r2SCAN+rVV10 run on Ra3NBr3 [C2/m] finished: principal component of the electric field gradient at the nitrogen site = 1.44 ×10²¹ V/m², EFG asymmetry parameter η at the N site = 0.17, magnitude of C_Q(N) = 0.713 MHz, highest nuclear quadrupole resonance frequency of nitrogen = 0.565 MHz